First-principles data

kesterite AgCuSe4SnZn was studied in r2SCAN+rVV10, where its V/N equals 24.4 Å³ per atom.
Ag3BaCd2 (space group Cmmm, orthorhombic) was studied in r²SCAN, where its V/N equals 24.1 Å³ per atom.
AsRhSe (space group P2_13, cubic) was studied in r2SCANh, where its V/N equals 17.5 Å³ per atom.
CdGeRh2 (space group P4/mmm, tetragonal) was studied in r²SCAN, where its V/N equals 15.1 Å³ per atom.